r2SCAN+rVV10 run on α-cristobalite SiO₂(101) surface with 4.9 single silanol groups per nm², loss peak (mostly the antisymmetric C-H stretch of CH3 bonded to C) in the infrared difference spectrum (after less before, reacting groups only, field normal to the surface, 20 cm-1 line width) of the step O-Hf(NEtMe)(OH)2* + H2O → O-Hf(OH)3* + HNEtMe (earlier: Hf(NEtMe)4 binds at O-H and loses NEtMe as HNEtMe, then H2O replaces the grafted group's NEtMe with OH, releasing HNEtMe (twice)), 1.6 nm² surface cell (remark: such values missed their lab check in r2SCAN+rVV10; the product may have lower forms) finished: harmonic wavenumber = 3091 cm-1